Calculations on ordered SeIBr0.25Cl0.75 (P1) with r2SCANh (remark: doubtful: it includes the strain energy of another functional's geometry) yield a SeICl–SeIBr mixing energy (P1 endmembers as reference) of 0.749 meV/atom.